Calculated properties

Task: estimate the r²SCAN result for substitutional palladium on the nitrogen site in tungsten nitride W₂N (space group I4₁/amd).
Answer: Bader charge of Pd -1.04 e, magnetic moment of Pd 0 μB, relaxation volume 17.6 Å³, shortest Pd-W distance 2.28 Å and shortest Pd-N distance 2.84 Å

Task: estimate the r²SCAN result for migration of the palladium interstitial in tantalum nitride Ta₄N₃ (space group I4/mmm) (vacancy-ordered rock-salt structure).
Answer: Bader charge of Pd (at the transition state) -0.88 e, magnetic moment of Pd (at the transition state) 0 μB, relaxation volume (at the transition state) 20.8 Å³, shortest Pd-Ta distance (at the transition state) 2.25 Å and shortest Pd-N distance (at the transition state) 2.28 Å

Task: estimate the r²SCAN result for Pd migration by the vacancy mechanism in TaC (space group Fm-3m) (on C's site, paired with a vacancy of C).
Answer: Bader charge of Pd (in the lowest state) -1.16 e, magnetic moment of Pd (in the lowest state) 0 μB, relaxation volume (in the lowest state) 12.1 Å³, shortest Pd-Ta distance (in the lowest state) 2.47 Å and shortest Pd-C distance (in the lowest state) 3.16 Å

Q: What does r²SCAN give for palladium diffusion via vacancies in hafnium carbide HfC (space group Fm-3m) (on Hf's site, paired with a vacancy of Hf)?
A: The Bader charge of Pd (at the transition state) is 0.21 e, the magnetic moment of Pd (at the transition state) is 0 μB, the relaxation volume (at the transition state) is 0.9 Å³ and the shortest Pd-C distance (at the transition state) is 2.31 Å.

Q: What does r²SCAN give for Pd migration by the interstitial mechanism in ZrC (space group Fm-3m)?
A: The Bader charge of Pd (in the lowest state) is -0.99 e, the magnetic moment of Pd (in the lowest state) is 0 μB, the relaxation volume (in the lowest state) is 21.3 Å³, the shortest Pd-C distance (in the lowest state) is 2.18 Å and the shortest Pd-Zr distance (in the lowest state) is 2.57 Å.

Q: What does r²SCAN give for Pd migration by the interstitial mechanism in HfN (space group Fm-3m)?
A: The Bader charge of Pd (at the transition state) is -0.16 e, the magnetic moment of Pd (at the transition state) is 0 μB, the relaxation volume (at the transition state) is 25.8 Å³, the shortest Pd-N distance (at the transition state) is 2.07 Å and the shortest Pd-Hf distance (at the transition state) is 2.30 Å.

Q: What does r²SCAN give for interstitial Pd in amorphous ZrB₂ (relaxed from the largest voids, mean over sites) (remark: a learned potential made the glass)?
A: The Bader charge of Pd (at rest) is -0.84 e, the Bader volume of Pd (at rest) is 17.7 Å³, the magnetic moment of Pd (at rest) is 0 μB and the distance from Pd to its nearest atom (at rest) is 2.14 Å.

Q: What does r²SCAN give for Pd on N's site in TaN (space group P-6m2)?
A: The Bader charge of Pd is -0.98 e, the magnetic moment of Pd is 0 μB, the relaxation volume is 15.6 Å³, the shortest Pd-Ta distance is 2.40 Å and the shortest Pd-N distance is 2.95 Å.

Task: estimate the r²SCAN result for migration of the palladium interstitial in Ta (space group Im-3m).
Answer: Bader charge of Pd (at the transition state) -1.50 e, magnetic moment of Pd (at the transition state) 0 μB, relaxation volume (at the transition state) 24.0 Å³ and shortest Pd-Ta distance (at the transition state) 2.36 Å